| compound | symmetry | case | functional | mean atomic volume [A^3/atom] |
|---|---|---|---|---|
| Sc2TaC2 | C2/c | (001)-plane biaxial strain: -1% | HISS+SOC | 14.1 |
| Hf2Ti6SiGe3 | C2 | - | PBEsol | 16.4 |